Simulation summary

Compound & Case & Functional & Remark & Minimum segregation energy over all sites, relative to a substitutional site in bulk Rh (negative if bound) [eV] \\
\hline
Ta at the Σ5 (210)[001] symmetric tilt grain boundary in fcc Rh & one solute atom per 0.81 nm² & PBEsol & the same calculation in r2SCAN missed its lab check & -0.12 \\